With HSE12s, we obtain for CsRb2P in Fm-3m a mean electron mass of 0.18 electron masses.
Calculations on Nb4Cu3 in P6/mmm with MACE-MPA-0 (machine-learned potential) yield a volume of 15.5 Å³ per atom.
Calculations on LiAgZnIn in F-43m with HSE12 (remark: without LO-TO splitting) yield a top optical phonon of 309 cm⁻¹.
Calculations on HgMoO4 in C2/c (+2.4% axial strain in the [100] direction) with DFT-PBEsol yield an energy relative to the unstrained cell of 3.424 meV/atom and a uniaxial stress, positive in tension of 3.480 GPa.
With DFT-HSE06, we obtain for Sc3In2Al in P4/mmm a density of states within about 0.4 eV of the Fermi level of 0.599 states/eV per atom.
Calculations on Nb in Im-3m (-1.5% uniaxial strain along [001]) with DFT-HSE06 yield a calculated band gap of 0.00 eV. In experiments on unstrained Nb (Im-3m), the band gap is 0 eV (a metal, no gap).
Calculations on LiSn2I5 in C2 (-1% axial strain in the [100] direction) with DFT-HSE06 yield a calculated smallest direct gap of 1.913 eV.
With DFT-r2SCAN, we obtain for BaSeO3 in P21/m a volume of 17.5 Å³ per atom.
Calculations on Ta3Mn3Ir3Al2Tl in Imm2 (-1.5% biaxial strain in the (001) plane) with DFT-HSE06 yield a calculated smallest direct gap of 1.442 eV, an energy relative to the unstrained cell of 8.673 meV/atom and a mean in-plane stress, positive in tension of -6.393 GPa.
With r2SCAN+D3(BJ), we obtain for CdI2-type VI2 in P-3m1 a net moment of 1.00 μB per atom.
With PBEsol+DMFT, we obtain for WAg2Ni in Pmmm a calculated band gap of 0.00 eV.
With DFT-r2SCAN, we obtain for YAuNi in Imma (fixed YPtNi cell) a density of states within about 0.2 eV of the Fermi level of 0.580 states/eV per atom, a Drude plasma energy (mean over directions) of 3.853 eV and a resistivity times mean free path, ρλ (mean over directions) of 14.27 10⁻¹⁶ Ω m².
Calculations on BeSnPAs in I212121 with DFT-r2SCAN yield a lowest optical phonon at the zone centre (negative if imaginary) of 93.60 cm⁻¹, a mean lattice thermal conductivity at 300 K of 24.31 W/(m K) and a mean lattice thermal conductivity at 300 K with a single isotope of each element of 26.28 W/(m K).
With PET-OMat-S (machine-learned potential), we obtain for LiRhTe2 in P-3m1 (remark: without LO-TO splitting) a top optical phonon of 265 cm⁻¹.
With DFT (LDA), we obtain for CoPtGe in F-43m a volume of 14.4 Å³ per atom.
With DFT-HSE06, we obtain for Be2Al2Si2P5N in P1 (-1.2% axial strain in the [100] direction) a calculated smallest direct gap of 1.743 eV.
Calculations on ordered Ga0.75Al0.25Sb in Amm2 with PET-OMat-S (machine-learned potential) yield a volume of 30.1 Å³ per atom.
Calculations on KBa2BiO in P4/mmm with mTASK yield a hole mass (harmonic mean over directions) of 0.301 m_e.
Calculations on Sr2TlInBr6 in R3 with DFT-r2SCAN yield a mean electronic relative permittivity of 3.288, a long-wavelength refractive index (mean over directions) of 1.813 and a birefringence (extraordinary less ordinary index) of -0.030.
With MACE-MPA-0 (machine-learned potential), we obtain for Ni6HfAl in P-6m2 an elastic constant C44 of 53.54 GPa, a Poisson's ratio (Hill average) of 0.333, a longitudinal speed of sound in a polycrystal of 5.129 km/s, a transverse speed of sound in a polycrystal of 2.567 km/s and an elastic Debye temperature of 372.7 K.
Calculations on LaRh2PtB in P4/mmm with optB88-vdW yield a volume of 16.2 Å³ per atom.
Calculations on NbRhSn in F-43m with PET-OMAD-S (machine-learned potential) (remark: without LO-TO splitting) yield a top optical phonon of 226 cm⁻¹.
With DFT-PBEsol, we obtain for Al6As5Sb in P-4m2 (1 GPa) a lowest optical phonon at the zone centre (negative if imaginary) of 52.16 cm⁻¹, a mean lattice thermal conductivity at 300 K of 32.76 W/(m K), a lattice thermal conductivity across the c axis at 300 K of 37.42 W/(m K), a lattice thermal conductivity along the c axis at 300 K of 23.45 W/(m K) and a mean lattice thermal conductivity at 300 K with a single isotope of each element of 32.96 W/(m K).
With DD-RSH-CAM, we obtain for Na2CdO2 in I4/mmm a calculated band gap of 3.96 eV.
With DFT-HSE06, we obtain for 4H-ZnS in P63mc a calculated band gap of 3.32 eV. Experiment gives it a band gap of 3.85 eV (4H).
Calculations on RbBrCl2 in R-3m with DFT-r2SCAN yield a lowest optical phonon at the zone centre (negative if imaginary) of 58.85 cm⁻¹, a mean electronic relative permittivity of 3.152, a long-wavelength refractive index (mean over directions) of 1.775 and a birefringence (extraordinary less ordinary index) of 0.581.
Calculations on TiNiPt5 in P4/mmm with DFT-PBEsol yield a density of states within about 0.2 eV of the Fermi level of 1.478 states/eV per atom, a spin polarisation near the Fermi level of -15.96 % and a largest spin moment on one atom of 0.522 μB.
Calculations on AuIrTe2 in R-3m with DFT-PBEsol yield an elastic constant C33 of 248.4 GPa, an elastic constant C44 of 9.09 GPa and a Poisson's ratio (Hill average) of 0.377.
Calculations on CaZn2PBr3 in Pm with DD-RSH-CAM yield a calculated smallest direct gap of 3.737 eV.
Calculations on ordered Sr0.5Ca0.5S2 in P2/c with DFT-HSE06 yield a calculated smallest direct gap of 3.080 eV.
Calculations on SrCuSn2Si in I4mm with DFT-PBEsol (remark: without LO-TO splitting) yield a top optical phonon of 328 cm⁻¹.
With DFT-HSE06, we obtain for WPt2Ni in I-4m2 a lowest optical phonon at the zone centre (negative if imaginary) of 127.7 cm⁻¹.